Simulation summary

Calculations on Al₂B₃As₄P (Cm) with HSE06@PBE yield a computed VBM–CBM gap of 1.04 eV.

With hybrid DFT (HSE06), we obtain for Hg_Ga (site 3 of 3) in ordered Al₀.₅Ga₀.₅As (Cm) (1 in 9) a computed widest band gap in the vicinity of the Fermi level of 1.227 eV, a computed energy of the lowest unoccupied state relative to the highest occupied state of 0.000 eV and a maximum atom-resolved spin moment of 0.100 μB.